Task: estimate the r²SCAN result for tetragonal (P42/nmc) ZrO2 with Si on 6.25% of the cation sites and Ti on 6.25% of the cation sites (stress-free, one quasi-random Zr28Si2Ti2O64 cell) (remark: the same calculation in r2SCAN+rVV10 missed its lab check; the monoclinic phase is strongly distorted).
Answer: energy relative to the monoclinic phase 0.8 meV per formula unit

Q: What does r²SCAN give for tetragonal (P42/nmc) ZrO2 with Pr on 18.8% of the cation sites and compensating vacancies on 4.69% of the O sites (stress-free, one quasi-random Zr26Pr6O61 cell) (remark: the same calculation in r2SCAN+rVV10 missed its lab check; the tetragonal cell is distorted, and is tetragonal only on average; nearer to cubic than to tetragonal)?
A: The energy relative to the monoclinic phase is -81.0 meV per formula unit.